Simulation summary

Al2SiO5 in non-crystalline form, reaction Al-O + HBr → Al-Br + H-O of one molecule with one Al-O bond, for one representative 1.81 Å Al–O bond, attacked Al coordinated by 4 O, leaving O by 3 Al, at 110° and 115° to the breaking bond by r2SCAN+rVV10 (remark: a learned potential made the glass) -> ΔE_ZPE (free gas + empty glass → pre-reactive complex) 0.07 eV
gaseous SiCl2(OEt), name: dichloro(ethoxo)silicon by G0W0@ωB97X-D3(BJ)//ωB97X-D3(BJ) (remark: not checked against measurements) -> binding energy of occupied level 13 counted down from the HOMO, degenerate levels counted once 15.4 eV, binding energy of occupied level 14 counted down from the HOMO, degenerate levels counted once 15.9 eV, binding energy of occupied level 15 counted down from the HOMO, degenerate levels counted once 16.2 eV, binding energy of occupied level 16 counted down from the HOMO, degenerate levels counted once 16.8 eV, binding energy of occupied level 17 counted down from the HOMO, degenerate levels counted once 17.9 eV, binding energy of occupied level 18 counted down from the HOMO, degenerate levels counted once 21.4 eV